First-principles data

formula  case  theory  remark  ΔE_seg for the lowest-energy segregation site, bulk NiAl substitutional reference (negative = attractive) [eV]
P_Al at the Σ3 (112)[1-10] STGB in CsCl-type NiAl  Γ = 1/0.80 atoms/nm²  GGA-PBEsol  not checked against measurements  -0.36